DFT-HSE06 gives an O vacancy with 2 H added, near the interface between amorphous SiO2 and the amorphous InGaZnO4 beneath it (model 2) (distance from interface 2 into the amorphous InGaZnO4: 1.3 Å) (remark: one site in one model; the glass itself may hold the carrier; the passivant doesn't stay bonded at the defect; an unsure charge correction; this method missed its lab check) a (+4/+2) charge transition level above the VBM of amorphous InGaZnO4 of 2.39 eV.